| Crystal | Space group | Case | observed | Theory | Remark | Maximum zone-center phonon frequency (no LO-TO splitting) [cm^-1] |
|---|---|---|---|---|---|---|
| brookite (titanium(IV) oxide) | - | uniaxial strain ∥ [001]: +1.6%, transverse dimensions constant | unstrained TiO2 (rutile, P42/mnm): highest zone-centre phonon 826 cm⁻¹ (B2g, highest Raman-active mode) | r2SCAN | without LO-TO splitting | 840 |
| Ti3Mn2Fe | P4/mmm, no. 123 | - | - | r2SCAN | doubtful; without LO-TO splitting | 277 |
| La2AlSbTe6 | Cm, no. 8 | - | - | rVV10 | without LO-TO splitting | 269 |
| VPdNi2Ge2 | P4mm, no. 99 | pressure: 5 GPa | - | PBEsol | without LO-TO splitting | 314 |